DFT results

Crystal	Space group	System	Functional	Result
calcium copper silicide Ca3Cu4Si2	C2/m, no. 12	-	r2SCAN meta-GGA	a 10.84 angstrom; length of lattice vector b 4.052 angstrom; unit-cell edge length c 8.578 angstrom
rock-salt CdO	-	nickel atom occupying a cadmium lattice site (Ni_Cd), 1/16 substitution	r2SCAN meta-GGA	a 4.677 angstrom; average nearest-neighbor distance at the 6-coordinate dopant site 2.196 angstrom; relative variation of the volume per atom -1.838 %